Calculated properties

Task: estimate the DFT-r2SCAN result for tetragonal In1 Pd4 Sb3 Sr2 (P-4m2).
Answer: abs(C_Q) for In 143 MHz and highest nuclear quadrupole resonance frequency of indium 23.8 MHz

Q: What does r2SCAN shifted to the HSE06 gap + SOC give for monoclinic N5 Np1 Th2 (C2/c)?
A: The refractive index at 589 nm for light polarized at 37° to a is 3.26, the n (E ∥ b, λ = 589 nm) is 3.36 and the refractive index n for 589 nm light polarised at 17° to the c axis is 3.47.

Task: estimate the DFT-r2SCAN result for K2Sc(CO3)(PO4) (P21/m).
Answer: effective mass of electrons 8.80 mₑ

Task: estimate the r2SCAN+U result for InPuSn2Cl8 (P-1).
Answer: m(Pu) 4.72 μ_B

Q: What does r2SCAN+rVV10 give for CsNa2Bi (Pmmn)?
A: The average volume of cesium atoms by Bader partitioning is 49.4 Å³, the average volume of sodium atoms by Bader partitioning is 13.5 Å³ and the average volume of bismuth atoms by Bader partitioning is 83.1 Å³.

Q: What does DFT-r2SCAN give for orthorhombic Mn1 S3 Tl1 U1 (Cmcm)?
A: The size of the spin moment per manganese atom with spin-orbit interaction included is 3.86 μ_B and the size of the spin moment per uranium atom with spin-orbit interaction included is 2.12 μ_B.

Q: What does r2SCAN+U give for orthorhombic Cl5 Na2 Pu1 (Cmcm)?
A: The convex hull distance ΔE_hull is 50 meV/atom and the density is 3.09 g/cm³.

Q: What does DFT-r2SCAN give for tetragonal Ga4 Mn1 Rh5 (P4/mmm)?
A: The ΔE_f is -0.71 eV atom⁻¹.

Q: What does r2SCAN shifted to the HSE06 gap give for Na2PbNpO6 (P21/c)?
A: The photon energy at which the direct absorption coefficient reaches 1 μm⁻¹ is 3.50 eV, the calculated E_onset − E_g is 0.79 eV, the photon energy at which the direct absorption coefficient reaches 10 μm⁻¹ is 3.96 eV, the optical absorption coefficient for vertical transitions at a wavelength of 589 nm is 0.00 per μm and the η_max of an ideal 0.5 μm thick solar cell (direct transitions only) is 1.3 %.

Q: What does r2SCAN+rVV10 give for rhombohedral Ba1 Sb2 Sn2 (R-3m)?
A: The V_zz at the Ba nucleus is -0.62 ×10²¹ V/m², the EFG asymmetry parameter η at the Ba site is 0.00, the abs(C_Q) for Ba is 3.53 MHz, the highest nuclear quadrupole resonance frequency of barium is 1.76 MHz, the V_zz at the Sn nucleus is -3.74 ×10²¹ V/m² and the EFG asymmetry parameter η at the Sn site is 0.00.

Task: estimate the r2SCAN+rVV10 shifted to the HSE06 gap result for rhombohedral C12H12CrO6 (R3).
Answer: long-wavelength refractive index 1.83, ε_∞ 3.35, n at 589 nm 1.89, Δn(λ → ∞) 0.022, optical anisotropy Δn (589 nm) 0.048 and Abbe number 20

Q: What does DFT-r2SCAN give for luzonite-type In0.25Ga0.75P?
A: The K_0 is 82 GPa.